Calculated properties

Within rev-vdW-DF2, a sheet of NbSnS2Se2 [Pm] (2 layers) (remark: doubtful) is found to have a vacuum work function of 5.56 eV.